Simulation summary

Task: estimate the DFT-PBE result for a (010)-oriented TiCrH surface (Amm2, no. 38) (4.8 Å film) (remark: doubtful).
Answer: E_surf 2.00 J m⁻²

Q: What does DFT-r2SCAN give for C54 TiGe₂ (Fddd, no. 70)?
A: The mean density of states in a window of roughly ±0.2 eV centred on EF is 0.327 states/eV per atom.

Task: estimate the DFT-r2SCAN result for Mn₃CuAs₂ (P4mm, no. 99).
Answer: mean density of states in a window of roughly ±0.4 eV centred on EF 0.403 states/eV per atom, spin polarization ratio near the Fermi energy 17.15 % and maximum spin magnetic moment on a single atom 3.714 μB

Task: estimate the DFT-PBE result for a (0001)-oriented GaP surface (R3̄m, no. 166) (19.3 Å film).
Answer: E_surf 1.44 J m⁻²
In experiments on GaP (zinc-blende, F-43m), the surface energy is 1.9 J/m² ((110) face).

Q: What does DFT-PBE give for a sheet of ZrMoTeO8 (P3m1) (2 layers) (remark: doubtful)?
A: The electron affinity χ is 5.95 eV.

Task: estimate the PET-OMat-S (machine-learned potential) result for a Cl_Br⁰ center in ordered Li₃OCl₀.₅Br₀.₅ (P4/mmm, no. 123) (40-atom cell, from the pure elements).
Answer: defect formation energy -0.67 eV

Q: What does PW91 give for GeSi7C8 (P3m1)?
A: The calculated largest gap near EF is 2.009 eV and the calculated highest occupied to lowest unoccupied eigenvalue gap is 2.009 eV.

Q: What does DFT (LDA) give for the (010) surface of Ge3SSeTe (Cm) (6.0 Å film)?
A: The electron affinity χ is 4.33 eV.

Q: What does DFT-r2SCAN give for the (010) surface of Nb2Mo3 (C2/m) (13.5 Å film)?
A: The E_surf is 2.81 J m⁻².

Q: What does DFT-HSE06 give for a (010)-oriented ordered GeSe₀.₅Te₀.₅ surface (Cm, no. 8) (10.1 Å film)?
A: The electron affinity χ is 4.00 eV.

Task: estimate the DFT-PBEsol result for a S_N center in CrMo₃C₂N₂ (P3̄m1, no. 164) (1 in 8) (remark: doubtful).
Answer: mean density of states in a window of roughly ±0.4 eV centred on EF 0.385 states/eV per atom

Q: What does DFT-HSE06 give for a (100)-oriented Al₃As₂Sb surface (I4̄m2, no. 119) (4.2 Å film)?
A: The calculated VBM–CBM gap is 2.13 eV.

Task: estimate the HSE06@PBE result for a two-dimensional (2D) nanosheet of PbSe.
Answer: electron affinity χ 3.11 eV

Q: What does DFT-PBEsol give for wurtzite InSb?
A: The formation energy from the elements is -0.06 eV atom⁻¹.
When InSb (zincblende, F-43m) is measured, the formation enthalpy is -29.3 kJ/mol (298 K).

Task: estimate the PET-MAD-S 1.6 (machine-learned potential) result for TaMoS₄ (Cm, no. 8) (remark: doubtful: it includes the strain energy of another functional's geometry).
Answer: formation energy from the elements -1.11 eV atom⁻¹

Task: estimate the SevenNet-0 (machine-learned potential) result for MnCoNi₂ (Pmmm, no. 47) (remark: not the ground state; without LO-TO splitting).
Answer: top zone-centre optical mode 250 cm⁻¹